DFT results

1. amorphous InGaZnO4, O atom (bonded to 1 In and 3 Zn; 3.71 Å from the defect) at interstitial H (charge +1; as a hydroxyl; nearest metals Ga at 2.3 Å, Ga at 2.4 Å, Zn at 2.6 Å, Zn at 2.6 Å and Ga at 2.9 Å): LAK on r²SCAN geometries (remark: such values missed their lab check; a learned potential made the glass) NQCC C_Q for ¹⁷O 2.52 MHz